[r²SCAN+rVV10] one adsorbed Ni atom on the bare (100) surface of TiC (remark: this method missed its lab check on barriers): ΔE_hop, easy direction = 0.156 eV